Task: estimate the r2SCAN+rVV10, averaged at 300 K result for BaIn2Te4 in I-4.
Answer: average hole effective mass 0.97 mₑ

Task: estimate the r2SCAN, of the electrons alone, at long wavelengths result for α-TeO₂ in P4₁2₁2.
Answer: birefringence δ 0.146 and optical refractive index 2.261
Experiment gives it a size of the birefringence of 0.16 (paratellurite, single crystal, at 589 nm) and a refractive index of 2.27 (at 633 nm).

Q: What does rev-vdW-DF2 give for K2SnAs2S6 in P-3?
A: The density is 3.18 g cm⁻³ and the signed distance to the hull of all other phases (positive above) is -26 meV per atom.
When K2SnAs2S6 (phase not stated) is measured, the density is 3.18 g/cm³ (calculated from X-ray cell).

Q: What does r2SCAN+rVV10 give for SrCd₂SbAs in P2₁/m?
A: The DOS effective mass of electrons mde is 0.41 mₑ, the lightest principal electron mass is 0.11 mₑ, the largest principal value of the conduction-band effective mass tensor is 2.31 mₑ, the energy separation to the next conduction band at the CBM is 0.59 eV, the hole density-of-states effective mass is 0.31 mₑ and the hole effective mass in the lightest direction is 0.10 mₑ.

Task: estimate the r2SCAN result for RbKSiO3 in P21.
Answer: shear modulus μ 22.3 GPa and elastic modulus 57.9 GPa

Q: What does r2SCAN+rVV10 give for Ge₇Se₆Br₂ in R3m?
A: The volume per atom is 26.4 Å³/atom.

Q: What does r2SCAN give for Te₇O₁₂F₄ in C2/c?
A: The high-frequency dielectric constant is 4.23.

Task: estimate the r2SCAN, of the electrons alone, at long wavelengths result for cryolite (Na₃AlF₆).
Answer: birefringence δ 0.001 and optical refractive index 1.358
In experiments on it, the size of the birefringence is 0.001 (cryolite, single crystal, at 589 nm) and the refractive index is 1.34 (cryolite, at 589 nm, single value).

Task: estimate the DD-r2SCANH with spin-orbit coupling result for Tl₃MoO₃F₃ in R3.
Answer: energy by which the lowest direct gap exceeds the band gap with the DD-r2SCANH functional 0.13 eV

Q: What does r2SCAN give for HgTl₄P₂ in R3̄m?
A: The enthalpy of formation is 0.14 eV/atom.

Q: What does HSE06 give for CdNiBr4 in R-3m?
A: The calculated direct gap Eg^dir is 3.63 eV.

Q: What does HSE06 give for Bi₂Sn₂S₅ in P3̄m1?
A: The calculated direct gap Eg^dir is 0.81 eV.

Q: What does r2SCAN+rVV10 give for CsAuO₂ in Cmcm?
A: The density is 6.39 g cm⁻³, the signed distance to the hull of all other phases (positive above) is 23 meV per atom and the energy of cohesion is 3.46 eV/atom.

Q: What does r2SCAN+rVV10 give for KBi in P212121?
A: The net magnetization is 0.00 μB per atom.

Task: estimate the r2SCAN result for Sc₄N₃H in R3̄m (remark: the magnetic order is undecided).
Answer: net magnetization 0.00 μB per atom

Q: What does r2SCAN give for Ti₂NbSi in I4̄?
A: The density is 5.49 g cm⁻³, the signed distance to the hull of all other phases (positive above) is 2 meV per atom, the energy of cohesion is 5.66 eV/atom and the D(EF) is 0.58 per eV per atom.

Task: estimate the r2SCAN result for Y₂FeH₆ in Fm3̄m.
Answer: net magnetization 0.22 μB per atom

Task: estimate the r2SCAN, at 300 K with vibrations result for ThRuSi₃ in I4mm.
Answer: equilibrium volume at room temperature (r2SCAN + phonons) 17.86 Å³/atom

Q: What does PBE give for Li2InAl in F-43m (wavelength: 250, thickness: 10)?
A: The smallest eigenvalue of the plasma frequency tensor is 3.10 eV, the lowest plasmon energy is 11.66 eV, the L* is 85 and the width of the photon-energy range with indefinite permittivity is 0.00 eV.

Q: What does r2SCAN+rVV10 give for Al₂SnS₄ in I4?
A: The density is 3.12 g cm⁻³, the signed distance to the hull of all other phases (positive above) is 46 meV per atom and the energy of cohesion is 4.33 eV/atom.

Q: What does r2SCAN+rVV10 give for ZnIn₂Se₄ in Fd3̄m?
A: The enthalpy of formation is -0.71 eV/atom.

Task: estimate the HSE06 result for LiAl(CN₂)₂ in C2/m.
Answer: high-frequency dielectric constant 3.39, lowest optical phonon frequency at Γ 182 cm⁻¹ and highest Γ-point phonon frequency including LO–TO splitting 2348 cm⁻¹

Task: estimate the HSE06 result for Ba6HfTi5O18 in Amm2.
Answer: calculated fundamental gap including spin–orbit effects 3.90 eV

Task: estimate the r2SCAN+rVV10 result for IOF3 in P212121.
Answer: volume per atom 14.8 Å³/atom

Task: estimate the r2SCAN result for K2TaSbO6 in Fm-3m.
Answer: density 6.31 g cm⁻³, signed distance to the hull of all other phases (positive above) 13 meV per atom and energy of cohesion 5.27 eV/atom

Q: What does r2SCAN give for RuBe₃ in Fm3̄m?
A: The density is 5.66 g cm⁻³, the energy of cohesion is 4.64 eV/atom and the D(EF) is 0.264 per eV per atom.

Task: estimate the r2SCAN result for Ga4P4Se3S13 in P1.
Answer: ion-clamped dielectric constant (r²SCAN) 4.94

Q: What does HSE06 give for La₂O₂BrCl in P4mm?
A: The calculated electronic band gap is 5.49 eV.

Q: What does r2SCAN+rVV10 give for LuOsC in P4/mmm?
A: The volume per atom is 15.0 Å³/atom.

Task: estimate the r2SCAN+rVV10 result for Sr₃SiI₂ in Immm.
Answer: net magnetization 0.00 μB per atom

Task: estimate the r2SCAN+rVV10 result for SbAsO₃ in Pca2₁.
Answer: net magnetization 0.00 μB per atom

Task: estimate the PBEsol result for LiInS₂ in Pmc2₁.
Answer: density 3.44 g cm⁻³
Measurements on LiInS2 (Pna21) find a density of 3.44 g/cm³ (single crystal, annealed, rose-coloured).